DFT results

| compound | symmetry | functional | plasma frequency [eV] | Fermi-surface rms average of vF [×10⁵ m/s] | bulk resistivity × electron mean free path [×10⁻¹⁶ Ω m²] | ωp,min [eV] | plasma frequency along the direction where it is highest [eV] | best-axis ρλ [×10⁻¹⁶ Ω m²] |
|---|---|---|---|---|---|---|---|---|
| Ca5Al3 | I4/mcm | r2SCAN | 2.33 | 3.34 | 32.9 | 2.06 | 2.80 | 25.0 |
| orthorhombic NbMnP | Pnma, orthorhombic | r2SCAN | 3.00 | 3.03 | 17.9 | 2.81 | 3.22 | 15.3 |
| rhombohedral LiPtF6 | R-3, rhombohedral | r2SCAN | 0.79 | 0.74 | 64.4 | 0.76 | 0.84 | 56.1 |
| tetragonal ZrNbPd14 | P4/mmm, tetragonal | r2SCAN | 3.88 | 3.12 | 13.2 | 3.14 | 4.20 | 12.0 |